Computed values

Cu4Ba3P4 [P-3m1], Sr(Ba) defect (site 2 of 2), 1 in 9 by r2SCAN -> lattice constant a 4.081 Å, lattice constant c 16.55 Å, mean distance from the doped site to its 12 nearest neighbours 3.322 Å, change in volume per atom -0.974 %
WTaSSe3 [P-3m1] by r2SCAN -> density of states within about 0.4 eV of the Fermi level 0.321 states/eV per atom